Computed values

| Crystal | Symmetry | Functional | Average distance d$_{avg}$ from Zn to the 2 nearest atoms [Å] |
|---|---|---|---|
| orthorhombic Y$_{4}$AlZn$_{5}$ | Amm2, orthorhombic | r2SCAN meta-GGA | 2.582 |
| triclinic Zn$_{5}$HgSe$_{6}$ | P1, triclinic | rev-vdW-DF2 | 2.485 |